{"formula": "tetragonal MnAs2", "sg": "I4/mcm", "xc": "r2SCAN", "theoretical density [g/cc]": 6.64, "ΔE vs. competing phases [meV atom⁻¹]": 183, "cohesive energy per atom [eV per atom]": 3.10, "D(EF) [per eV per atom]": 0.31}